Simulation summary

At the HSE06 level, Sr2Co(BO3)2 in C2/m shows a computed smallest valence-to-conduction band separation at the same k-point of 4.67 eV.

At the r²SCAN level, CrO$_{7}$Pb$_{2}$Te in P2$_{1}$/c shows a m$_{h}$* (10° from a) of 0.88 m₀, a hole effective mass at 10° from the c* axis of 2.5 m₀ and a hole effective mass along b of 3.2 m₀.

According to r²SCAN, Nb$_{5}$Pd$_{2}$Ta$_{2}$ in P-1 has a DOS at the Fermi level (SOC included) of 0.91 per eV per atom.

At the r2SCAN+U level, AlCrF$_{6}$ in Fm-3m shows a crystal density of 3.16 g/cm3.

According to r2SCAN+rVV10, C22H28Cd2Cl2N4O6 in P-1 has a 2p-projected electron count per C site in the occupied bands of 2.7, a normalized first moment of the occupied C 2p projected density of states about the VBM of -4.79 eV, a 2p-projected electron count per O site in the occupied bands of 4.8, a normalized first moment of the occupied O 2p projected density of states about the VBM of -3.49 eV, a 3p-projected electron count per Cl site in the occupied bands of 5.7 and a normalized first moment of the occupied Cl 3p projected density of states about the VBM of -1.56 eV.

At the r²SCAN level, AuIn$_{6}$Sr$_{2}$ in P-3m1 shows an absolute value of the nuclear quadrupole coupling constant of indium of 118 MHz and a highest In NQR frequency of 18.2 MHz.

At the r²SCAN level, Remeika phase Rh$_{4}$Sn$_{13}$Sr$_{3}$ shows an ω$_{p}$ of 2.38 eV, a v$_{F}$,rms of 3.26 ×10⁵ m/s and a ρ$_{0}$ × λ of 31.5 ×10⁻¹⁶ Ω m².

According to r2SCAN shifted to the HSE06 gap with spin–orbit coupling, AgBiCaS$_{3}$ in P2$_{1}$/m has a long-wavelength refractive index of 2.96, an ε$_{∞}$ of 8.78, an index of refraction n for 589 nm light of 3.56, a long-wavelength birefringence of 0.129, a birefringence at a wavelength of 589 nm of 0.392 and an energy at which direct absorption first reaches 1 per micrometre of 1.74 eV.

According to r2SCAN+U, CuF$_{4}$Zn in C2/c has an absolute value of the nuclear quadrupole coupling constant of zinc of 9.95 MHz and a highest Zn NQR frequency of 2.83 MHz.

At the r²SCAN level, CuGa$_{2}$Mg in Cmcm shows a reflection dip wavelength λ$_{dip}$ of 720 nm and a reflectance R(λ$_{dip}$) of 62 %.

According to r²SCAN, B$_{4}$Ni$_{5}$Y$_{2}$ in C2/m has an electric field gradient V$_{zz}$ at Y of -2.90 ×10²¹ V/m² and an EFG asymmetry (Y) of 0.67.

At the r²SCAN level, La3RhPd2Sn3 in P-62m shows an electric field gradient V$_{zz}$ at Pd of 19.2 ×10²¹ V/m², an EFG asymmetry (Pd) of 0.00, an absolute value of the nuclear quadrupole coupling constant of palladium of 306 MHz, a highest Pd NQR frequency of 91.8 MHz, an electric field gradient V$_{zz}$ at Sn of 9.96 ×10²¹ V/m² and an EFG asymmetry (Sn) of 0.66.

At the r2SCAN+rVV10 level, B$_{2}$Ca$_{2}$CoFe in P-4m2 shows a mean Bader charge on iron atoms of 0.02 e, a mean Bader charge on cobalt atoms of -0.23 e and a mean Bader charge on boron atoms of -0.88 e.

At the r²SCAN level, Sc6SiP2S3 in C2/m shows a R at λ = 450 nm of 33 %, a R at λ = 550 nm of 36 %, a R at λ = 633 nm of 36 % and a R at λ = 650 nm of 36 %.

According to r2SCAN+rVV10, P2H4I3 in C2/c has a 3p-projected electron count per P site in the occupied bands of 3.3, a barycentre of the filled part of the P 3p band referenced to the Fermi energy of -4.70 eV, a 1s-projected electron count per H site in the occupied bands of 0.9, a barycentre of the filled part of the H 1s band referenced to the Fermi energy of -6.41 eV, a 5p-projected electron count per I site in the occupied bands of 5.1 and a barycentre of the filled part of the I 5p band referenced to the Fermi energy of -2.47 eV.

According to r2SCAN+U, Cu$_{2}$O$_{24}$P$_{6}$SnV$_{3}$ in P1 has a 3d-projected electron count per V site in the occupied bands of 2.9, a normalized first moment of the occupied V 3d projected density of states about the VBM of -3.81 eV, a 3p-projected electron count per P site in the occupied bands of 1.0, a normalized first moment of the occupied P 3p projected density of states about the VBM of -6.99 eV, a 2p-projected electron count per O site in the occupied bands of 5.0 and a normalized first moment of the occupied O 2p projected density of states about the VBM of -4.79 eV.

According to r²SCAN, AgPdZnZr in F-43m has a computed band-gap energy of 0.00 eV.

According to r²SCAN, B$_{4}$Fe$_{2}$W in Immm has a V/N of 8.4 Å^3/atom.

At the r²SCAN level, La4Mg3Ga in P4/mmm shows a spectral width of the indefinite-permittivity range of 0.00 eV and a mean imaginary part of the interband dielectric function from 800 to 2500 nm of 38.

According to r2SCAN+rVV10, KNaGa2Cl8 in R-3 has a conduction-band effective mass of 0.58 m₀.

According to r2SCAN+rVV10, AgErP$_{2}$Se$_{6}$ in P-31c has a compression modulus of 27 GPa.

At the r2SCAN+rVV10 level, K2NaPuBr6 in P21/c shows an electron effective mass along b of 23 m₀.

At the r²SCAN level, AlMnNiRu in F-43m shows a reflection dip wavelength λ$_{dip}$ of 430 nm and a reflectance R(λ$_{dip}$) of 46 %.

According to r²SCAN, GaHfNb$_{2}$ in Cmcm has a ΔE$_{f}$ of -0.32 eV per atom.